When MgScO4B (No. 62) is calculated with HSE, the computed least direct gap is 6.43 eV.